We ran r2SCAN-L on Ir₂CoRuSi₂ (P3m1) (remark: doubtful: it includes the strain energy of another functional's geometry) and found that its ΔEf is -0.30 eV per atom.
We ran vdW-DF2 on Hf6IrGa2 (P-62m) (at 8 GPa) and found that its average DOS within approximately ±0.2 eV of the Fermi level is 0.981 states/eV per atom.